First-principles data

Formula & Case & Functional & Remark & Result \\
\hline
a 3-atom Bi cluster on Ru(0001) & lowest flat-lying form & r2SCAN+rVV10 & - & minimum Bi-Bi interatomic distance in the cluster 3.42 Å; shortest interatomic distance to Ru in the surface 2.71 Å; overall charge state of the cluster from Bader charge analysis 0.60 e; total Hirshfeld spin moment of the cluster 0.0 Bohr magnetons; adhesion energy relative to the free cluster frozen in its supported geometry (positive = bound) 10.86 eV \\
supported Bi_6 cluster on bare α-Al$_{2}$O$_{3}$(0001) & most stable structure that is 3D or stands on the surface & r2SCAN+rVV10 & - & minimum Bi-Bi interatomic distance in the cluster 3.01 Å; shortest interatomic distance to O in the surface 2.81 Å; overall charge state of the cluster from Bader charge analysis 0.18 e; total Hirshfeld spin moment of the cluster 0.0 Bohr magnetons; adhesion energy relative to the free cluster frozen in its supported geometry (positive = bound) 2.02 eV \\
Bi_5 on H-terminated Si(100)-(2×1), one H per dimer atom & most stable horizontal arrangement & r2SCAN+rVV10 & the flat form isn't level & minimum Bi-Bi interatomic distance in the cluster 2.85 Å; shortest interatomic distance to H in the surface 3.02 Å; overall charge state of the cluster from Bader charge analysis 0.11 e; total Hirshfeld spin moment of the cluster 1.0 Bohr magnetons; adhesion energy relative to the free cluster frozen in its supported geometry (positive = bound) 0.62 eV \\
a 2-atom Bi cluster on Mo(110) & lowest flat-lying form & r2SCAN+rVV10 & - & minimum Bi-Bi interatomic distance in the cluster 3.42 Å; shortest interatomic distance to Mo in the surface 2.78 Å; overall charge state of the cluster from Bader charge analysis -0.43 e; total Hirshfeld spin moment of the cluster 0.0 Bohr magnetons; adhesion energy relative to the free cluster frozen in its supported geometry (positive = bound) 7.47 eV \\
a 2-atom Bi cluster on bare θ-TaN(0001), ending in Ta & lowest heaped or upright form & PBEsol & - & minimum Bi-Bi interatomic distance in the cluster 2.71 Å; shortest interatomic distance to Ta in the surface 2.91 Å; overall charge state of the cluster from Bader charge analysis -0.27 e; total Hirshfeld spin moment of the cluster 0.0 Bohr magnetons; adhesion energy relative to the free cluster frozen in its supported geometry (positive = bound) 2.36 eV \\